Calculated properties

An In atom (bonded to 5 O; 3.99 Å from the defect) at an O vacancy (charge +2; the missing O was bonded to 3 Ga; nearest metals Ga at 2.4 Å, Ga at 2.8 Å, Ga at 2.9 Å, Ga at 3.2 Å and Ga at 3.3 Å) in amorphous In-Ga-Zn oxide (In:Ga:Zn = 1:4:1) was studied in r2SCAN meta-GGA (remark: not checked against measurements; a learned potential made the glass; includes a lasting rearrangement of the glass; without the cell's charged background, about 0.2 eV higher per unit of positive charge; with the core hole its sign may differ), where its In 1s XPS binding energy shift (initial-state approximation) referenced to the mean of all In sites in the defect-free film equals -0.11 eV and its In 1s binding energy shift in the initial-state approximation, relative to the same atom without the defect equals 0.03 eV.
Within r2SCAN on HSE06 geometries, a zinc–beryllium defect pair (Zn_Ga–Be_Ga) in wurtzite gallium nitride (P63mc, hexagonal) (charge -1, spin 1/2, about C1 symmetry, nucleus: Zn with 4 N at 1.97 to 2.30 Å, part of the defect, 2.3 Å from the atom with the most spin) is found to have a quadrupole coupling constant of ⁶⁷Zn of 48.6 MHz and an integrated spin magnetization in the atom's Voronoi volume of 0.040 electrons.